| formula | symmetry | system | method | result |
|---|---|---|---|---|
| Pd2AuAl | P4/mmm | - | PBEsol+SOC | density of states within about 0.2 eV of the Fermi energy 0.336 states/eV per atom; average band velocity magnitude at E_F 7.696 10⁵ m/s |
| Cu2GaBS4 | I-4 | uniaxially strained by +4.5% along [100] | PBEsol | lowest zone-centre optic mode frequency (negative when imaginary) 80.05 cm-1 |
| Ac4Se3STe2 | Cm | uniaxially strained by -0.5% along [010] | PBEsol | lowest zone-centre optic mode frequency (negative when imaginary) 38.73 cm-1 |
| InGaP2 | P3m1 | at a pressure of 0.5 GPa | PET-OMat-S+D3(BJ) (machine-learned potential) | atomic volume 22.7 Å^3/atom |